When SiF3* on CsCl-structured RuSi(110), Ru/Si-terminated, precovered with 3.1 Cl nm⁻² (0.97 nm² cell) is calculated with rev-vdW-DF2, the smallest bond length between Si of the adsorbate and Ru of the surface is 2.39 Å and the F-Si bond length of the adsorbed species is 1.61 Å.